a-In-Zn-O (cation ratio In:Zn = 1:1), Zn atom (with a share of the trapped electrons; neighbours O at 1.96, 2.07 and 2.09 Å; nearest metal In at 2.61 Å; 3.09 Å from the defect) at interstitial H (charge -1; as a hydroxyl; nearest metals In at 2.7 Å, In at 2.7 Å, In at 2.9 Å, In at 3.1 Å and Zn at 3.1 Å) by r²SCAN (remark: a learned potential made the glass; it may ionize in a larger cell; metals trap two of the electrons, and in HSE06 such forms are almost never as stable as charge +1; includes a lasting rearrangement of the glass) -> change in atomic-sphere s occupancy Δns (same atom, with the defect minus without) 0.06
wurtzite AlN with Zn on 25% of the cation sites and Zr on 25% of the cation sites, stress-free, one quasi-random Al24Zn12Zr12N48 cell by r2SCAN+rVV10 -> CN_eff(Al) 3.9, average first-shell bond length of Al 1.901 Å, CN_eff(Zn) 3.8, average first-shell bond length of Zn 2.038 Å, CN_eff(Zr) 4.0, average first-shell bond length of Zr 2.074 Å